Calculated properties

Formula & Symmetry & Theory & Plasma frequency [eV] & ⟨v_F²⟩^(1/2) [×10⁶ m/s] & N(EF) for both spins [per eV per atom] & λep & Transport e-ph coupling strength (λtr) & λtr-weighted median phonon energy [meV] \\
\hline
H₃PdYb & Pm3̄m, #221 & r2SCAN meta-GGA & 4.4 & 0.58 & 0.22 & 0.23 & 0.31 & 83 \\